DFT results

According to RPBE-D3//r2SCAN+rVV10, SiH3(NMe2) adsorbed on bare β-Ga2O3(010) (coverage 0.73 per nm², reacted: split into SiC2H8N (on Ga and O) and H (on Ga), 1 Si-H bond opened) (remark: not checked against measurements; the surface is metastable, as it has a lower form; other products may be lower) has an energy change on reactive adsorption of the gas-phase molecule (negative if exothermic) of -3.11 eV. At the r2SCAN+rVV10 level, MoO2Cl2 on Si(100)-(2×1) where every dimer carries one NH2 on one atom and one H on the other, the NH2 always on the same side of the row (coverage 0.85 per nm², reacted: split into MoOCl2 (on N) and O (on Si), 1 Mo-O bond opened) (remark: not checked against measurements; other products may be lower) shows an energy change on reactive adsorption of the gas-phase molecule (negative if exothermic) of -2.43 eV. At the r2SCAN+rVV10 level, SiH4 on the bare cobalt (0001) surface (coverage 1.19 per nm², reacted: split into SiH3 (on Co) and H (on Co), 1 Si-H bond opened) (remark: this method missed its lab check) shows an energy change on reactive adsorption of the gas-phase molecule (negative if exothermic) of -2.32 eV. According to r2SCAN+rVV10, SiCl4 adsorbed on hydroxylated wurtzite ZnO(10-10), with 3.0 terminal OH, 3.0 bridging OH and 3.0 H2O per nm² (coverage 0.75 per nm², reacted: split into SiOHCl3 (with OH from the surface, unbound) and Cl (on Zn), 1 Si-Cl bond opened) (remark: not checked against measurements; other products may be lower) has an energy change on reactive adsorption of the gas-phase molecule (negative if exothermic) of -1.76 eV. According to HSE06-D3//r2SCAN+rVV10, GaMe3 adsorbed on amorphous SiO2 with 4.1 Si-CH3 per nm² (coverage 0.69 per nm², reacted: split into GaC2H6 (on O) and CH3 (on Si), 1 Ga-C bond opened) (remark: not checked against measurements; one small patch, and a learned potential made the glass; other products may be lower) has an energy change on reactive adsorption of the gas-phase molecule (negative if exothermic) of -1.43 eV. At the rev-vdW-DF2 level, adsorbed SiCl4 on the clean (001) surface of C54-TiSi2 (coverage 0.64 per nm², reacted: split into SiCl3 (on Si and Ti) and Cl (on Ti), 1 Si-Cl bond opened) (remark: not checked against measurements; the thin slab distorts; the surface is metastable, as it has a lower form; other products may be lower) shows an energy change on reactive adsorption of the gas-phase molecule (negative if exothermic) of -2.85 eV. At the rev-vdW-DF2 level, the SF4/TiN(100) adsorption system with a bare substrate (coverage 0.86 per nm², reacted: split into SF (on Ti) and 3 × F (on Ti), 3 S-F bonds opened) (remark: the same calculation in r2SCAN+rVV10 missed its lab check) shows an energy change on reactive adsorption of the gas-phase molecule (negative if exothermic) of -7.37 eV. At the HSE06-D3//r2SCAN+rVV10 level, SiCl4 adsorbed on AlN(10-10), with one OH on each top Al and one H on each top N (coverage 1.08 per nm², reacted: split into SiCl3 (on O) and Cl (unbound), 1 Si-Cl bond opened) (remark: not checked against measurements; the surface is metastable, as it has a lower form; other products may be lower) shows an energy change on reactive adsorption of the gas-phase molecule (negative if exothermic) of -1.65 eV. According to rev-vdW-DF2//r2SCAN+rVV10, ZnEt2 adsorbed on Ge(100)-(2×1), with one OH and one H on each dimer, and every OH on the same side of the row (coverage 0.78 per nm², reacted: split into ZnC2H6O (with OH from the surface, on O) and C2H5 (on Ge), 1 Zn-C bond opened) (remark: not checked against measurements; other products may be lower) has an energy change on reactive adsorption of the gas-phase molecule (negative if exothermic) of -1.34 eV. At the r2SCAN+rVV10 level, H2O adsorbed on bare θ-TaN(0001), ending in Ta (coverage 1.12 per nm², reacted: split into O (on Ta) and 2 × H (on Ta), 2 O-H bonds opened) (remark: this method missed its lab check; the surface is metastable, as it has a lower form; other products may be lower) shows an energy change on reactive adsorption of the gas-phase molecule (negative if exothermic) of -5.94 eV. At the r2SCAN+rVV10 level, SiH4 adsorbed on the clean α-MoO3(010) surface (coverage 0.77 per nm², reacted: split into SiH2 (on O) and H2 (unbound), 2 Si-H bonds opened and 1 H-H bond formed) (remark: not checked against measurements; electrons probably enter the slab's conduction band, so it's sensitive to the cell and method; other products may be lower) shows an energy change on reactive adsorption of the gas-phase molecule (negative if exothermic) of -2.08 eV. According to ωB97M-V//r2SCAN+rVV10, HCl on fluorinated bixbyite In2O3(111) (3.4 bridging F/nm²) (coverage 0.56 per nm², reacted: split into Cl (on In) and H (on O), 1 Cl-H bond opened) (remark: not checked against measurements; other products may be lower) has an energy change on reactive adsorption of the gas-phase molecule (negative if exothermic) of -1.77 eV.